Simulation summary

Within r2SCAN+rVV10 shifted to the HSE06 gap, InSbI₄ in C2/m, No. 12 is found to have a theoretical absorption threshold measured from the band-gap energy of 0.32 eV, a direct-transition absorption onset at α = 10 × 10⁴ cm⁻¹ of 2.72 eV, a direct optical absorption coefficient α at λ = 589 nm of 5.3 per μm and a photovoltaic efficiency limit of a 0.5 μm film from direct optical transitions of 22.8 %.
Ba₃AsP in P2₁/c, No. 14 was studied in r2SCAN+rVV10 shifted to the HSE06 gap, where its theoretical absorption threshold measured from the band-gap energy equals 0.20 eV, its direct-transition absorption onset at α = 10 × 10⁴ cm⁻¹ equals 1.89 eV, its direct optical absorption coefficient α at λ = 589 nm equals 19 per μm and its photovoltaic efficiency limit of a 0.5 μm film from direct optical transitions equals 26.6 %.
Sb3AsS6 in Pmc21 was studied in r2SCAN+rVV10 shifted to the HSE06 gap, where its theoretical absorption threshold measured from the band-gap energy equals 0.19 eV, its direct-transition absorption onset at α = 10 × 10⁴ cm⁻¹ equals 2.06 eV, its direct optical absorption coefficient α at λ = 589 nm equals 12 per μm and its photovoltaic efficiency limit of a 0.5 μm film from direct optical transitions equals 26.9 %.
Within r2SCAN shifted to the HSE06 gap, PtCdBi₂O₆ in R3, No. 146 is found to have a theoretical absorption threshold measured from the band-gap energy of 0.09 eV, a direct-transition absorption onset at α = 10 × 10⁴ cm⁻¹ of 2.93 eV, a direct optical absorption coefficient α at λ = 589 nm of 0.00 per μm and a photovoltaic efficiency limit of a 0.5 μm film from direct optical transitions of 16.4 %.
BiSiTe3 in R-3 was studied in r2SCAN+rVV10 shifted to the HSE06 gap, where its theoretical absorption threshold measured from the band-gap energy equals 0.33 eV, its direct-transition absorption onset at α = 10 × 10⁴ cm⁻¹ equals 1.93 eV, its direct optical absorption coefficient α at λ = 589 nm equals 17 per μm and its photovoltaic efficiency limit of a 0.5 μm film from direct optical transitions equals 25.5 %.
Within r2SCAN+rVV10 shifted to the HSE06 gap, In2SeS in P3m1 is found to have a theoretical absorption threshold measured from the band-gap energy of 1.07 eV, a direct-transition absorption onset at α = 10 × 10⁴ cm⁻¹ of 2.28 eV, a direct optical absorption coefficient α at λ = 589 nm of 0.96 per μm and a photovoltaic efficiency limit of a 0.5 μm film from direct optical transitions of 8.4 %.
CrCu₂KCl₈ in P1̄, No. 2 was studied in r2SCAN+U+rVV10 shifted to the HSE06 gap, where its theoretical absorption threshold measured from the band-gap energy equals 0.12 eV, its direct-transition absorption onset at α = 10 × 10⁴ cm⁻¹ equals 3.88 eV, its direct optical absorption coefficient α at λ = 589 nm equals 0.00 per μm and its photovoltaic efficiency limit of a 0.5 μm film from direct optical transitions equals 5.6 %.
In₂Tl₃KBr₆ in C2/m, No. 12 was studied in r2SCAN+rVV10 shifted to the HSE06 gap, where its theoretical absorption threshold measured from the band-gap energy equals 0.04 eV, its direct-transition absorption onset at α = 10 × 10⁴ cm⁻¹ equals 3.27 eV, its direct optical absorption coefficient α at λ = 589 nm equals 0.00 per μm and its photovoltaic efficiency limit of a 0.5 μm film from direct optical transitions equals 9.8 %.
Within r2SCAN+U shifted to the HSE06 gap, CoK₂O₃ in Cmcm, No. 63 is found to have a theoretical absorption threshold measured from the band-gap energy of 0.30 eV, a direct-transition absorption onset at α = 10 × 10⁴ cm⁻¹ of 2.84 eV, a direct optical absorption coefficient α at λ = 589 nm of 0.00 per μm and a photovoltaic efficiency limit of a 0.5 μm film from direct optical transitions of 10.4 %.
Within r2SCAN shifted to the HSE06 gap, Na5NpO4 in C2/m is found to have a theoretical absorption threshold measured from the band-gap energy of 0.10 eV, a direct-transition absorption onset at α = 10 × 10⁴ cm⁻¹ of 1.14 eV, a direct optical absorption coefficient α at λ = 589 nm of 21 per μm and a photovoltaic efficiency limit of a 0.5 μm film from direct optical transitions of 16.6 %.
Cs4(O2)F3 in C2/c was studied in r2SCAN+rVV10 shifted to the HSE06 gap, where its theoretical absorption threshold measured from the band-gap energy equals 0.03 eV, its direct-transition absorption onset at α = 10 × 10⁴ cm⁻¹ equals 6.92 eV, its direct optical absorption coefficient α at λ = 589 nm equals 0.00 per μm and its photovoltaic efficiency limit of a 0.5 μm film from direct optical transitions equals 3.2 %.
LaS2Br2 in C2/m was studied in r2SCAN+rVV10 shifted to the HSE06 gap, where its theoretical absorption threshold measured from the band-gap energy equals 0.04 eV, its direct-transition absorption onset at α = 10 × 10⁴ cm⁻¹ equals 3.31 eV, its direct optical absorption coefficient α at λ = 589 nm equals 0.00 per μm and its photovoltaic efficiency limit of a 0.5 μm film from direct optical transitions equals 5.5 %.
Within r2SCAN+rVV10 shifted to the HSE06 gap, SnAu₂BaS₄ in I222, No. 23 is found to have a theoretical absorption threshold measured from the band-gap energy of 1.15 eV, a direct-transition absorption onset at α = 10 × 10⁴ cm⁻¹ of 2.84 eV, a direct optical absorption coefficient α at λ = 589 nm of 0.15 per μm and a photovoltaic efficiency limit of a 0.5 μm film from direct optical transitions of 7.3 %.
AgRuS₂O₈ in C2/m, No. 12 was studied in r2SCAN shifted to the HSE06 gap, where its theoretical absorption threshold measured from the band-gap energy equals 0.37 eV, its direct-transition absorption onset at α = 10 × 10⁴ cm⁻¹ equals 3.15 eV, its direct optical absorption coefficient α at λ = 589 nm equals 0.00 per μm and its photovoltaic efficiency limit of a 0.5 μm film from direct optical transitions equals 6.0 %.
Nb₃TiO₆ in R3̄, No. 148 was studied in r2SCAN+U shifted to the HSE06 gap, where its theoretical absorption threshold measured from the band-gap energy equals 0.17 eV, its direct-transition absorption onset at α = 10 × 10⁴ cm⁻¹ equals 1.95 eV, its direct optical absorption coefficient α at λ = 589 nm equals 18 per μm and its photovoltaic efficiency limit of a 0.5 μm film from direct optical transitions equals 27.0 %.
C₁₇H₁₃BF₂N₂O in P1̄, No. 2 was studied in r2SCAN+rVV10 shifted to the HSE06 gap, where its theoretical absorption threshold measured from the band-gap energy equals 0.03 eV, its direct-transition absorption onset at α = 10 × 10⁴ cm⁻¹ equals 2.51 eV, its direct optical absorption coefficient α at λ = 589 nm equals 0.00 per μm and its photovoltaic efficiency limit of a 0.5 μm film from direct optical transitions equals 12.1 %.